Calculated properties

formula & symmetry & functional & colour parameter L* & color coordinate a* & b* (CIELAB color) & chroma C* \\
\hline
Ce3UO8 & R-3m & r2SCAN+U & 52 & 1 & -8 & 8 \\
Ta2RuPd6 & No. 12 & DFT-r2SCAN & 80 & 0.00 & 0.00 & 0.00 \\